compound, symmetry, theory, remark, mixing energy relative to ZnGeAs2 and ZnSiAs2 in the Ama2 structure [meV per atom]
Zn2SiGeAs4, Ama2, HSE06 hybrid DFT, doubtful: it includes the strain energy of another functional's geometry, -8.153